Calculated properties

C8H8O4F2 (space group P-1); r²SCAN+rVV10; second-order elastic constant C44: 9.5 GPa; second-order elastic constant C55: 11.7 GPa; second-order elastic constant C66: 16.3 GPa; second-order elastic constant C14: -7.2 GPa; second-order elastic constant C15: 6.8 GPa; second-order elastic constant C16: -8.6 GPa
Ga2Zn4Y3 (space group C2/m); r²SCAN; second-order elastic constant C44: 64.2 GPa; second-order elastic constant C55: 41.3 GPa; second-order elastic constant C66: 64.7 GPa; second-order elastic constant C15: -19.4 GPa; second-order elastic constant C25: 6.8 GPa; second-order elastic constant C35: -21.1 GPa
C28H28CoN2O12 (space group P-1); r²SCAN+rVV10; second-order elastic constant C24: -11.5 GPa; second-order elastic constant C25: -5.9 GPa; second-order elastic constant C26: 4.8 GPa; second-order elastic constant C34: -18.6 GPa; second-order elastic constant C35: -7.2 GPa; second-order elastic constant C36: 6.5 GPa
C8H6AgN3O2 (space group P21/c); r²SCAN+rVV10; second-order elastic constant C46: -2.1 GPa
IrSbS4 (space group C2/m); r²SCAN+rVV10; second-order elastic constant C46: -22.4 GPa
manganese aluminum oxide (space group Imma); r²SCAN+U; second-order elastic constant C44: 133 GPa; second-order elastic constant C55: 116 GPa; second-order elastic constant C66: 75.6 GPa
In3ZnSc2 (space group Fmmm); r²SCAN; second-order elastic constant C44: 41.4 GPa; second-order elastic constant C55: 50.7 GPa; second-order elastic constant C66: 51.2 GPa
C22H24Eu2O16 (space group P-1); r²SCAN+rVV10; second-order elastic constant C45: 0.2 GPa; second-order elastic constant C46: -1.8 GPa; second-order elastic constant C56: -0.8 GPa
Ti2Zr2C3 (space group C2/m); r²SCAN; second-order elastic constant C11: 343 GPa; second-order elastic constant C12: 101 GPa; second-order elastic constant C13: 92.8 GPa; second-order elastic constant C22: 411 GPa; second-order elastic constant C23: 84.6 GPa; second-order elastic constant C33: 366 GPa
InZrSc2B (space group P4/mmm); r²SCAN; second-order elastic constant C11: 204 GPa; second-order elastic constant C12: 39.8 GPa; second-order elastic constant C13: 32.3 GPa; second-order elastic constant C33: 235 GPa; second-order elastic constant C44: 70.0 GPa; second-order elastic constant C66: 70.6 GPa
Fe2TeS3 (space group Pm); r²SCAN; second-order elastic constant C44: 39.9 GPa; second-order elastic constant C55: 51.0 GPa; second-order elastic constant C66: 25.5 GPa; second-order elastic constant C15: 20.0 GPa; second-order elastic constant C25: -1.3 GPa; second-order elastic constant C35: 33.4 GPa
CuZn2In (space group P21/m); r²SCAN; second-order elastic constant C46: -0.8 GPa